Simulation summary

GeAs2O5 (space group Pnma); r2SCAN+rVV10; ρ_calc: 5.03 g/cm3; energy relative to competing phases: 253 meV per atom; cohesive energy of the solid: 4.33 eV per atom